CuRbSe (space group P63/mmc)
functional: DFT (PBEsol)
formation energy: -0.6 eV atom⁻¹

AlCuZn2 (space group Pmmn)
functional: PET-OMAD-S (machine-learned potential)
remark: doubtful: it relaxed to a cell whose proportions differ from the given one's by over 8%
formation energy: -0.1 eV atom⁻¹